First-principles data

According to SG4, Zn8Au3AgZr4 (Imm2, orthorhombic) (remark: doubtful: it includes the strain energy of another functional's geometry) has an energy of mixing from ZrAuZn2 and ZrAgZn2 in the Cmcm structure of 1.046 meV/atom.